| crystal | case | functional | remark | result |
|---|---|---|---|---|
| neutral Ge–O bond hydrolysis in GeCl₂(OH)–OGeH₃ (GeO₂ cluster model) in water | extra explicit H2O: 3, medium: pure water, mechanism: associative | ωB97M-V/SMD//B3LYP-D4 | this method missed its lab check; in ωB97M-V/SMD it lies below a neighboring minimum, so is no barrier from that side | TS3 free energy referenced to the free reactants (H transfer, 25 °C) 23.5 kJ mol⁻¹ |
| aqueous cleavage of the Hf-O bond of Hf(OH)3-OHf(OH)3 (a cluster model of HfO2) by oxalic acid | 3 extra explicit H2O, [etchant] = 1 M, incoming ligand coordinates to the metal first | LC-ωPBE-D3(BJ)/SMD//B3LYP-D4 | this method missed its lab check; no saddle was found, so a constrained structure stands in for it; includes the metal's uptake of water; the metal may hold too few waters; forms with a further bridge, which can be much lower, were left out | Gibbs free energy of TS3 (Hf-O bond cleavage) relative to the separated reactants at 25 °C -89.3 kJ mol⁻¹ |